At the r²SCAN+rVV10 shifted to the HSE06 gap level, monoclinic Ac2NSeBr (space group C2/m) shows a refractive index in the long-wavelength limit of 2.28, an electronic part of the relative permittivity (εel) of 5.21, a RI at 589 nm of 2.41, a zero-frequency electronic birefringence Δn(0) of 0.114, an optical anisotropy Δn (589 nm) of 0.169 and a photon energy hν at the 1 per micron onset of direct absorption of 2.79 eV. According to hybrid DFT (HSE06), CsK3Ag2Sb2 (space group Pm) has a calculated Eg (direct) of 1.67 eV, a calculated band-gap energy (incl. SOC) of 1.55 eV and a calculated direct band gap with SOC of 1.63 eV. According to DFT (r2SCAN), cubic Sc12Co6Al (space group Im-3) has a plasma frequency of 1.39 eV, a root mean square (RMS) electron velocity on the Fermi surface of 1.48 ×10⁵ m/s, an electrical resistivity times electron MFP of 41.1 ×10⁻¹⁶ Ω m² and a spin polarization of the current of -50 %. At the DFT (r2SCAN) level, Nb12RhPt3 (space group Pmmm) shows a 4d-projected local density of states at the Fermi level per eV per niobium atom of 1.17, a 4d-projected local density of states at the Fermi level per eV per rhodium atom of 0.63 and a 5d-projected local density of states at the Fermi level per eV per platinum atom of 0.61. According to r²SCAN+rVV10, monoclinic YBiSe3 (space group P21/m) has a density-of-states mass of conduction electrons of 1.8 m_0, an effective conduction band density of states (300 K) of 6.1e+19 per cm³, a CB1–CB2 separation of 0.09 eV, an effective mass of a hole (m*h) of 0.66 m_0, a valence band DOS mass of 1.4 m_0 and an effective density of states in the valence band at 300 K of 4.4e+19 per cm³. At the DFT (r2SCAN) level, tetragonal La2MgPd (space group P4/mmm) shows a 5d-projected local density of states at the Fermi level per eV per lanthanum atom of 1.10, a 4f-projected local density of states at the Fermi level per eV per lanthanum atom of 0.11 and a 4d-projected local density of states at the Fermi level per eV per palladium atom of 0.19. At the hybrid DFT (HSE06) level, monoclinic Na2ScTiS4 (space group P2/m) shows a calculated E_gap of 1.73 eV. According to DFT (r2SCAN), MgHf3In4 (space group Pmna) has an interband contribution to ε2 at 3 eV of 18 and an interband contribution to ε2 at 5 eV of 8.8.